Simulation summary

When Mg9In14GeS32 [#1] is calculated with r2SCAN, the density is 3.90 g/cm³, the energy above competing phases is 31 meV/atom and the cohesive energy is 3.66 eV/atom.
When LaWSbO6 [#19] is calculated with PBEsol, the shear modulus is 25 GPa and the Young's modulus is 65 GPa.
When CaNiSi [P213] is calculated with r2SCAN, the net magnetic moment is 0.00 μB/atom.
When CoB2 [Pnma] is calculated with r2SCAN, the volume is 8.1 Å³/atom.
When Hg3Al6Ge2SiAs12 [#23] is calculated with r2SCAN+rVV10, the bulk modulus is 73 GPa.
When the (0001) surface plane of 1T-ZrS2 is calculated with r2SCAN, the surface energy is 0.04 J/m2.
We ran r2SCAN on the (001) surface of Sc2W5B7 [Cmcm] and found that its surface energy is 2.86 J/m2.
We ran the RPA on formation and cohesion (on r2SCAN's orbitals) on CaInN [#129] (remark: from fcc In) and found that its formation energy by the RPA is -0.59 eV per atom.
When Ba2ZrNbO6 [R-3m] is calculated with r2SCAN, the volume is 15.0 Å³/atom.
When the (0001) surface plane of Sc2Ta3Hg2C4 [#166] is calculated with r2SCAN, the surface energy is 0.81 J/m2.
We ran vdW-DF-cx on Ga(TeO3)(OH) [#11] and found that its density is 5.39 g/cm³ and its energy above competing phases is 33 meV/atom.
When MgNi2O4 [#66] is calculated with r2SCAN+U, the net magnetic moment is 0.00 μB/atom.
We ran r2SCAN+rVV10 on PtAuSn2 [P-3m1] and found that its shear modulus is 29 GPa and its Young's modulus is 79 GPa.
When KSr3Pb3Cl13 [#146] is calculated with an optimally tuned hybrid with spin-orbit coupling, the computed band gap is 5.83 eV.
When BiMg2O2(AsO4) [#62] is calculated with r2SCAN, the net magnetic moment is 0.00 μB/atom.
When the (111) surface plane of ZnGa5HfN7 [#21] is calculated with r2SCAN (remark: may be polar), the surface energy is 2.07 J/m2.
When MnTh2N3 [#71] is calculated with r2SCAN, the net magnetic moment is 0.00 μB/atom.
We ran r2SCAN+D4 on the (13-1) surface of BiHgO2Cl [C2/c] and found that its surface energy is 0.43 J/m2.
When a neutral missing O atom in V2Si4O13 [#1] is calculated with r2SCAN, the change of the net moment by a vacancy is 2 μB.
When Li31GdPO8Cl15 [#99] is calculated with r2SCAN (remark: the magnetic order is undecided), the net magnetic moment is 0.12 μB/atom.
When scheelite-type LuVO4 is calculated with PBEsol, the shear modulus is 62 GPa and the Young's modulus is 165 GPa.
When BaLaSbS2 [#129] is calculated with r2SCAN+rVV10, the density is 5.40 g/cm³, the energy above competing phases is 82 meV/atom, the cohesive energy is 5.09 eV/atom and the states at Fermi level is 0.04 per eV per atom.
We ran B3LYP on Cu16Zn8ThGe7S32 [#111] and found that its volume is 20.2 Å³/atom.
When PdRuSbTe3 [Pm] is calculated with r2SCAN+rVV10, the shear modulus is 47 GPa and the Young's modulus is 121 GPa.
When Ca3MgAl8 [P-4m2] is calculated with r2SCAN, the mean energy of a set of vacancies is 1.18 eV.
When Al2W3O12 [Pbcn] is calculated with r2SCAN, the net magnetic moment is 0.00 μB/atom.
When the (010) surface of Ta29AsN50 [Amm2] is calculated with r2SCAN, the ionization energy is 5.04 eV.
We ran r2SCAN on the (01-14) surface of AlSi2C2N [P3m1] (remark: may be polar) and found that its surface energy is 2.89 J/m2.
We ran r2SCAN on MnSb2 [I4/mcm] and found that its density is 7.39 g/cm³, its energy above competing phases is 158 meV/atom, its cohesive energy is 2.76 eV/atom and its states at Fermi level is 0.42 per eV per atom.
We ran r2SCAN on NaSrTaSiO6 [#216] and found that its volume is 10.7 Å³/atom.
We ran r2SCAN on the (100) surface of ScGa3Al2 [P4/mmm] and found that its surface energy is 0.95 J/m2.
We ran r2SCAN on the (10-12) surface of SrLa2Al3O9 [P-3m1] and found that its surface energy is 1.39 J/m2.